At the DFT-PBEsol level, nickel monosilicide (NiSi) in Pmmn (+2.4% uniaxial strain along [010], other dimensions held) shows a lowest zone-center optical phonon frequency (negative if imaginary) of 168.7 cm^-1.

At the rev-vdW-DF2 level, Pb₄SiC₃ in P3m1 (at 2 GPa) shows a density of states N(E) averaged over approximately EF ± 0.2 eV of 0.316 states/eV per atom.

According to HSE06@PBE, Ba3HfSn2O9 in P4/mmm (-1% biaxial strain in the (001) plane) has a calculated minimum direct energy gap of 3.563 eV.

At the SevenNet-l3i5 (machine-learned potential) level, ZrNbN2 in P-6m2 shows a volume per atom of 11.5 Å^3/atom.

At the DFT (LDA) level, PbSi₅C₅Sn in P3m1 (at 1 GPa) (remark: doubtful) shows a density of states N(E) averaged over approximately EF ± 0.4 eV of 0.125 states/eV per atom.

According to DFT-r2SCAN, RuNi₃Si₄ in Pm (+1% biaxial strain in the (001) plane, other dimensions held) has a density of states N(E) averaged over approximately EF ± 0.2 eV of 0.216 states/eV per atom.

According to rVV10, GeBi₄Te₇ in P3̄m1 (remark: without LO-TO splitting) has a top zone-centre optical mode of 139 cm^-1.

According to PBE0, 1T-HfS2 in P-3m1 (+3% biaxial strain in the (0001) plane) has a calculated minimum direct energy gap of 3.250 eV.

At the GFN1-xTB (tight binding) level, CaF2-type cobalt disilicide (+2% biaxial strain in the (001) plane) shows a total energy per atom referenced to zero strain of 5.589 meV per atom and an average in-plane stress (tensile positive) of 3.261 GPa.

At the MACE-MPA-0+D3(BJ) (machine-learned potential) level, ordered Ge₀.₅Si₀.₅O₂ in P2 shows a volume per atom of 13.2 Å^3/atom.

According to SevenNet-l3i5 (machine-learned potential), NbZrC₂ in P4/nmm (remark: without LO-TO splitting) has a top zone-centre optical mode of 619 cm^-1.

According to DFT-r2SCAN, CdSnSi₂O₆ in C2/c (-2.4% biaxial strain in the (001) plane) has a calculated minimum direct energy gap of 3.701 eV.

At the PET-OMAD-S (machine-learned potential) level, B2 tin antimonide shows a formation energy per atom of 0.07 eV/atom.

At the DFT-PBEsol level, Na₂CuO₂ in Immm (remark: doubtful: the run may have ended in a false, metastable or unconverged electronic or spin state) shows a density of states N(E) averaged over approximately EF ± 0.2 eV of 0.600 states/eV per atom and a maximum site-projected spin moment of 0.000 μB.

According to PET-OMat-S (machine-learned potential), MoFeB in Fmmm has a volume per atom of 10.8 Å^3/atom.

According to DFT (LDA), HfSnSi2O8 in I-4m2 has a volume per atom of 10.5 Å^3/atom.